DFT results

Al₈Pt₃Ni in #221; GGA-PBEsol; DOS within ~0.4 eV of E_F 0.408 states/eV per atom; shear modulus (VRH average) 45.24 GPa; E_VRH 122.0 GPa; max. Γ phonon freq. (computed cell) 341.3 cm-1; enthalpy of mixing ΔH_mix from the Fm3̄m end members PtAl₂ and NiAl₂ 3.954 meV/atom; Poisson's ratio (Hill) 0.348
LaAgZnGa2 in I-4m2; HSEsol; V/N 19.9 Å^3/atom
ZnBeMg₂Se₄ in #121; HISS+SOC; theoretical VBM–CBM gap 3.65 eV
Ge₃Si₁₁ in #160, uniaxially strained by +0.8% along [11̄00]; DFT-LDA; theoretical minimum vertical band gap 1.030 eV
SnCuLiMgS₄ in #82, biaxially strained by +3% in the (001) plane, cell otherwise fixed; HSE06 hybrid DFT; theoretical minimum vertical band gap 2.101 eV; ΔE vs. the undeformed cell 13.41 meV/atom; average in-plane stress (tensile positive) 3.135 GPa
PdNa₃ in #139; BLYP; DOS within ~0.2 eV of E_F 0.363 states/eV per atom; ⟨v_F⟩ 6.398 10⁵ m/s
ordered Zr₀.₅Ti₀.₅As in #187; GGA-PBEsol; formation energy -1.10 eV atom⁻¹
BaSeI in Immm; rVV10; formation energy -1.78 eV atom⁻¹
TlYGeCl₆ in #149, constrained to the YTlGeBr₆ lattice; DFT-LDA; theoretical VBM–CBM gap 3.64 eV
Zr4CuSnC2 in P-6m2; r2SCAN+D3(BJ)+SOC; formation energy -0.71 eV atom⁻¹
Cs2Li2ThO4 in C2/m; r2SCAN meta-GGA; static dielectric constant κ 13.9
Tl₂PdCl₆ in #225; DFT-LDA (remark: doubtful); average ε_∞ 5.007; n_∞ (orientational average) 2.238
RbKBr2 in Fm-3m; HSE06 hybrid DFT; frequency of the lowest Γ-point optical mode (negative values denote imaginary frequencies) 70.78 cm-1
Ti in #191, uniaxially strained by -1.2% along [11̄00]; HSE06 hybrid DFT; theoretical VBM–CBM gap 0.00 eV; vs expt.: unstrained Ti (hexagonal): band gap 0 eV (a metal, no gap)
SnCa₃S₄ in #123; GGA-PBEsol; bulk modulus 61 GPa
TiHf₂S₃ in #190; PBEsol+DMFT; largest local d moment surviving at long times in the paramagnet 0.000 μ_B; maximum equal-time d-shell moment 1.570 μ_B; quasiparticle mass renormalisation 1.081